{"compound": "ZnBeSe2", "space_group": "#92", "method": "r2SCAN+rVV10", "volume [Å³ per atom]": 20.5}
{"compound": "Al2SeF4", "space_group": "#4", "method": "r2SCAN+rVV10", "density [g/cm³]": 3.22, "energy above competing phases [meV/atom]": 57, "cohesive energy [eV/atom]": 5.12}
{"compound": "BaRh2SiS6", "space_group": "#1", "method": "DFT-r2SCAN", "density [g/cm³]": 4.34, "energy above competing phases [meV/atom]": 54, "cohesive energy [eV/atom]": 4.57}
{"compound": "KFe2Ge4O11(OH)", "space_group": "#12", "method": "r2SCAN+U", "formation energy [eV per atom]": -1.82}
{"compound": "Cs2BiCu3F11", "space_group": "Cm", "method": "r2SCAN+U", "magnetic moment [μB per atom]": 0.00}
{"compound": "FeCoGe2", "space_group": "P-3m1", "method": "DFT-r2SCAN", "magnetic moment [μB per atom]": 0.00}
{"compound": "FeMoF6 (001)", "space_group": "#31", "method": "r2SCAN+U", "surface energy [J/m²]": 0.48}
{"compound": "Co3RhSi2", "space_group": "#31", "method": "DFT-r2SCAN", "formation energy [eV per atom]": -0.39}
{"compound": "BiVSiO6", "space_group": "#2", "method": "r2SCAN+rVV10", "formation energy [eV per atom]": -2.30}
{"compound": "Fe4Al9", "space_group": "#123", "method": "DFT-r2SCAN", "bulk modulus [GPa]": 101}
{"compound": "Bi2NbO5", "space_group": "#3", "method": "r2SCAN+rVV10", "volume [Å³ per atom]": 15.2}
{"compound": "Mg4TiN4", "space_group": "#2", "method": "the RPA on a reaction (on r2SCAN's orbitals)", "energy given off on taking up O2 by the RPA [eV per molecule]": 9.52}
{"compound": "Ba3Ru2P4", "space_group": "#139", "method": "DFT-r2SCAN", "formation energy [eV per atom]": -0.85}
{"compound": "CuNiCoSnS4", "space_group": "#82", "method": "r2SCAN+rVV10", "volume [Å³ per atom]": 18.9}
{"compound": "V3O4", "space_group": "#109", "method": "r2SCAN+U", "lead of parallel spins over the best other order [meV per magnetic atom]": -64}
{"compound": "CoGa2", "space_group": "#123", "method": "DFT-r2SCAN", "magnetic moment [μB per atom]": 0.02}
{"compound": "NaFeSe2", "space_group": "#1", "method": "r2SCAN+rVV10", "largest atomic moment [μB]": 3.45, "magnetisation [T]": 0.00, "lead of parallel spins over the best other order [meV per magnetic atom]": -392}
{"compound": "La2AlCr2N5", "space_group": "P-1", "method": "DFT-r2SCAN", "volume [Å³ per atom]": 13.0}
{"compound": "ZrNi4Ag", "space_group": "F-43m", "method": "DFT-r2SCAN", "bulk modulus [GPa]": 189}
{"compound": "Be2GeON2", "space_group": "P-4m2", "method": "DFT-r2SCAN", "density [g/cm³]": 4.42, "energy above competing phases [meV/atom]": 46, "cohesive energy [eV/atom]": 5.44}
{"compound": "LaYHfSe5", "space_group": "#36", "method": "r2SCAN+rVV10", "density [g/cm³]": 6.22, "energy above competing phases [meV/atom]": 60, "cohesive energy [eV/atom]": 5.55}
{"compound": "Ti2NbO5", "space_group": "P1", "method": "r2SCAN+U", "volume [Å³ per atom]": 10.9}
{"compound": "Mg3N2", "space_group": "Pn-3m", "system": "no spin", "method": "DFT-r2SCAN", "computed band gap [eV]": 1.63, "experimental value": "Mg3N2 (anti-bixbyite, Ia-3): band gap = 2.8 eV"}
{"compound": "Co2Be (013)", "space_group": "#62", "method": "DFT-r2SCAN", "work function [eV]": 5.09}
{"compound": "Sc4N", "space_group": "#217", "method": "DFT-r2SCAN", "density [g/cm³]": 3.24, "energy above competing phases [meV/atom]": 99, "cohesive energy [eV/atom]": 4.96, "states at Fermi level [per eV per atom]": 0.74}
{"compound": "MnTlAs", "space_group": "#129", "method": "DFT-r2SCAN", "largest atomic moment [μB]": 3.89, "magnetisation [T]": 0.00, "size of the spin polarisation at Fermi level [%]": 0.00, "lead of parallel spins over the best other order [meV per magnetic atom]": -364}
{"compound": "LaTi4Pd2", "space_group": "#59", "method": "DFT-r2SCAN", "density [g/cm³]": 6.60, "energy above competing phases [meV/atom]": 42, "cohesive energy [eV/atom]": 4.80, "states at Fermi level [per eV per atom]": 0.88}
{"compound": "BiCoMn2O6", "space_group": "#29", "method": "r2SCAN+U+rVV10", "magnetic moment [μB per atom]": 0.40}
{"compound": "Mg3ZrB6O14", "space_group": "#8", "method": "DFT-r2SCAN", "shear modulus [GPa]": 121, "Young's modulus [GPa]": 305}
{"compound": "Y2MgO4", "space_group": "#14", "method": "DFT-r2SCAN", "formation energy [eV per atom]": -3.52}
{"compound": "Na2ZnSnO4", "space_group": "#121", "method": "DFT-HSE06", "computed least direct gap [eV]": 3.25, "computed band gap with spin-orbit coupling [eV]": 3.25}
{"compound": "SbAsSe4", "space_group": "#164", "method": "r2SCAN+rVV10", "volume [Å³ per atom]": 24.7}